First-principles data

Q: What does DFT (PBE) give for SbTaO4 (Cmmm)?
A: The cell length a is 7.111 Å, the cell length b is 7.291 Å, the cell length c is 3.208 Å, the ρ is 7.323 g/cm3 and the average nearest-neighbor distance is 2.047 Å.
Experimentally, SbTaO4 (stibiotantalite, Pna21) has a density of 7.53 g/cm³ (calculated from X-ray cell).

Q: What does DFT (PBE) give for an atomically thin sheet of Hf2SnTiS8?
A: The EA is 5.78 eV.

Q: What does DFT (PBEsol) give for VSi (Amm2) (remark: doubtful: it includes the strain energy of another functional's geometry)?
A: The energy per atom referenced to the Cmmm structure is -30.21 meV per atom.

Task: estimate the revPBE result for Zn2InN (Cmcm).
Answer: E_form 0.14 eV atom⁻¹

Q: What does PET-OMat-S (machine-learned potential) give for Fe6GeAs (R-3m)?
A: The single-crystal elastic constant C44 is 57.95 GPa.

Task: estimate the r2SCAN meta-GGA result for ZrAg5Sn2 (Pmm2) (-2% biaxial strain in the (100) plane).
Answer: cell volume per atom 19.2 Å³ per atom

Task: estimate the DFT (PBEsol) result for LiAgTa2O6 (R3) (-1.5% equibiaxial strain in (0001)).
Answer: lattice strain Δd/d_0 of the (0001) planes 1.248 %

Q: What does DFT (PBE) give for LiZrNbAu (Pmm2)?
A: The lowest ω_opt(Γ) (< 0 if imaginary) is 30.41 cm^-1.